Simulation summary

Formula; Symmetry; System; Functional; Remark; Distance between the Nb-O neighbours that the load stretches most (at 12% tensile strain) [Å]; Distance between the Nb-O neighbours that the load stretches most (at 15% tensile strain) [Å]; Distance between the Nb-O neighbours that the load stretches most (at 16.5% tensile strain) [Å]; Distance between the Nb-O neighbours that the load stretches most (at 18% tensile strain) [Å]; Distance between the Nb-O neighbours that the load stretches most (at 21% tensile strain) [Å]
LN; R3c; structure type LiNbO3, uniaxial strain ⊥ (0001), laterally clamped; DFT (r2SCAN); past the first instability in r2SCAN; 2.317; 2.377; 2.411; 2.447; 2.512